C_O with an additional H near the a-SiO2/a-InGaZnO4 interface, model 2, 3.4 Å from interface 2 on the amorphous InGaZnO4 side
functional: DFT-HSE06
remark: one site in one model; a metastable level; the glass itself may hold the carrier; the passivant doesn't stay bonded at the defect; includes a wider rearrangement of the stack; an unsure charge correction; its depth differs with its charge; this method missed its lab check
E(+7/+5) − EV, with EV of amorphous InGaZnO4: 2.55 eV

N_O with added H near the a-Al2O3/a-InGaZnO4 interface, 0.2 Å from interface 1 on the amorphous InGaZnO4 side
functional: TASK
remark: one site in one model; the passivant doesn't stay bonded at the defect; includes a wider rearrangement of the stack; an unsure charge correction; its depth differs with its charge; the same calculation in HSE06 missed its lab check
E(+6/+5) − EV, with EV of amorphous InGaZnO4: 1.06 eV